Simulation summary

| Formula | Space group | System | Functional | Remark | Result |
|---|---|---|---|---|---|
| cubic InAs | F-43m | W replacing In (WIn) | HSE06 | a further charge may be stable; this method missed its lab check | upper limit of the stable charge-state range 1 e; lowest value of q among the stable charge states 0.00 e |
| HF on an AlN(0001) slab with OH on three out of four top Al atoms and H<sub>2</sub>O on the others | - | undissociated, 1.00 molecules/nm² | HSE06-D3//r²SCAN+rVV10 | not checked against measurements; the slab has an unscreened polarization field; the surface is metastable, as it has a lower form; at best metastable, as a reacted form is lower in r2SCAN+rVV10 | adsorption energy E<sub>ads</sub> (negative = exothermic) -0.89 eV |
| isolated slab with 5 metal-atom layers built from bulk P21/c ZrO<sub>2</sub> in the (111) orientation | - | surface loading of 4 H<sub>2</sub>O for every 49 Å² of each face | r²SCAN+rVV10 | not checked against measurements; sensitive to the arrangement of H; the k-mesh can miss a band edge | VBM depth below the mean vacuum level of the two faces 6.42 eV; average electron affinity (EA) of the top and bottom surfaces 2.11 eV; calculated band gap E<sub>g</sub> (counting any surface states) 4.30 eV |
| monoclinic (P21/c) ZrO2 with Sb on 18.8% of the cation sites and compensating vacancies on 4.69% of the O sites | - | stress-free, one quasi-random Zr26Sb6O61 cell | r²SCAN+rVV10 | - | effective CN of Sb 4.0; average length of bonds to Sb 2.086 Å; effective CN of Zr 6.5; average length of bonds to Zr 2.136 Å; effective CN of O 3.2; average length of bonds to O 2.133 Å |
| interstitial O in a stack of orthorhombic Hf0.5Zr0.5O2 between W(001) electrodes with 6.0 more O per nm² | - | in the outermost atomic layer of the electrode at interface 2, areal density 7.5×10¹³ cm⁻² | LAK | one site in one model; includes a wider rearrangement of the stack; only its sign was checked against measurements | change in electron barrier height, ΔΦ<sub>B</sub>,n (positive = higher EWF) -0.07 eV |
| the reaction CCN* → CN* + C* on Si-terminated tetragonal WSi2(112) | - | - | harmonic transition-state theory on optB88-vdW//rev-vdW-DF2 | the same calculation in rev-vdW-DF2 missed its lab check on barriers | log10 k<sub>fwd</sub> (s⁻¹) at 200 °C -3.1; log10 k<sub>fwd</sub> (s⁻¹) at 300 °C -0.2; log10 k<sub>fwd</sub> (s⁻¹) at 400 °C 1.9 |
| amorphous InGaZnO4 of low density (5.24 g/cm³) | - | Zn atom (bonded to 5 O; to 4 O without the defect; 3.89 Å from the defect) at interstitial H (charge -1; as a hydroxyl; nearest metals In at 2.6 Å, Zn at 2.6 Å, Ga at 3.0 Å, Ga at 3.0 Å and Ga at 3.1 Å) | LAK on r²SCAN geometries | such values missed their lab check; a learned potential made the glass; metals trap two of the electrons, and in HSE06 such forms are almost never as stable as charge +1; the sign means little, as η is near 1 | electric quadrupole interaction constant C_Q(⁶⁷Zn) -22.4 MHz |
| formation of CuH(NH<sub>2</sub>)I from CuI and NH<sub>3</sub> by gas-phase oxidative addition | - | - | transition-state theory with Eckart tunneling on PW6B95-D3(BJ)//ωB97X-D3(BJ) | the same calculation in ωB97M-V missed its lab check on rates; needs a change of spin, so may be far slower; may be far slower at low pressure; the pair may be trapped as a complex; a path in another spin may be far faster | log10 of the high-pressure-limit rate constant (cm³ molecule⁻¹ s⁻¹) for the triplet pathway at 100 °C -49.5; log10 of the high-pressure-limit rate constant (cm³ molecule⁻¹ s⁻¹) for the triplet pathway at 200 °C -41.7; log10 of the high-pressure-limit rate constant (cm³ molecule⁻¹ s⁻¹) for the triplet pathway at 300 °C -36.4; log10 of the high-pressure-limit rate constant (cm³ molecule⁻¹ s⁻¹) for the triplet pathway at 400 °C -32.7 |
| [Ru(H<sub>2</sub>O)<sub>6</sub>]³⁺(aq) + I⁻(aq) ⇌ [RuI(H<sub>2</sub>O)<sub>5</sub>]²⁺(aq) + H<sub>2</sub>O | - | - | LC-ωPBE-D3(BJ)/SMD//B3LYP-D4 with no outer waters | the same calculation in ωB97M-V/SMD missed its lab check; the method's mean absolute error on like measurements is 8.8 log units | log₁₀ K<sub>bind</sub> (25 °C) 9.7 |
| a free-standing (100) film of 6 cation layers cut from non-polar orthorhombic (Pbcn) Hf0.5Zr0.5O2 | - | indexed on a 4.9 × 5.7 × 5.2 Å cell, Hf and Zr in alternate planes, with 1 H2O taken up on each face per 30 Å² cell | PBEsol on r²SCAN+rVV10 geometries | not checked against measurements | energy with respect to the bulk monoclinic (P21/c) phase and isolated H<sub>2</sub>O at 0 K 408.8 meV per cation; bulk energy of the parent phase with respect to monoclinic P21/c bulk 146.2 meV per cation |
| amorphous mixed oxide of indium, gallium and zinc in the atomic proportions 3:1:2 | - | In atom (bonded to 6 O at 2.12 to 2.34 Å), no defects, quench #4 | r2SCAN | such values missed their lab check, which had only other elements; a learned potential made the glass | ¹¹⁵In C_Q -162 MHz; EFG tensor asymmetry 0.39 |
| gaseous Hguan | - | name: N,N'-diisopropyl-N'',N''-dimethylguanidine | binary-encounter-Bethe (BEB) theory on Hartree-Fock orbitals with an ωB97M-V threshold | not checked against measurements | E(σ<sub>max</sub>) for electron-impact ionization 78 eV |
| Ti impurity at the fcc-Cu Σ13(510)[001] STGB | - | 0.98 nm² per solute atom | RPBE | the same calculation in r2SCAN missed its lab check | energy change on moving the solute from a substitutional site in bulk Cu to the most stable segregation site -0.65 eV |
| InMe3 adsorbed on fluorinated rutile SnO2(110), with 4.7 terminal F and 4.7 bridging F per nm² | - | coverage 0.78 per nm², reacted: split into InC2H6 (on F) and CH3 (on F), 1 In-C bond opened | RPBE-D3//r²SCAN+rVV10 | not checked against measurements; electrons probably enter the slab's conduction band, so it's sensitive to the cell and method; depends on the slab's thickness | energy change on reactive adsorption of the gas-phase molecule (negative if exothermic) -2.57 eV |
| α-cristobalite SiO<sub>2</sub>(101) surface with 4.9 single silanol groups per nm² | - | gain peak (mostly the O-H stretch of OH bonded to Ru and Si) in the infrared difference spectrum (after less before, reacting groups only, field normal to the surface, 20 cm-1 line width) of the step O-H* + Ru(EtCp)(dmpd) → O-Ru(EtCp)* + Hdmpd (dmpd = 2,4-dimethylpentadienyl), computational cell 1.6 nm² in area | r²SCAN+rVV10 | such values missed their lab check in r2SCAN+rVV10; the product may have lower forms | harmonic vibrational wavenumber ν̃ 3794 cm-1 |
| amorphous WO<sub>3</sub> with 4.1 OH/nm² (model of the native oxide on W) | - | reaction BuPO3H2 → O2P(OH)Bu* + H* (by O-H scission; BuPO3H2 = butylphosphonic acid), in-plane cell area 1.46 nm², pressure of the gas 10 Pa | transition-state theory on HSE06-D3(BJ)//r²SCAN+rVV10 | r2SCAN+rVV10 missed its lab check on sticking probabilities; a lower path may exist; one patch of a glass that a learned potential made; the product can fall back, so it assumes a further step that takes 1 s; the product is barely a minimum; with estimated vibrations | common logarithm of the net per-site reaction rate in s⁻¹ at 150 °C, competition from other reactions ignored -5.7; common logarithm of the net per-site reaction rate in s⁻¹ at 250 °C, competition from other reactions ignored -5.1; common logarithm of the net per-site reaction rate in s⁻¹ at 350 °C, competition from other reactions ignored -6.8; common logarithm of the net per-site reaction rate in s⁻¹ at 450 °C, competition from other reactions ignored -8.2 |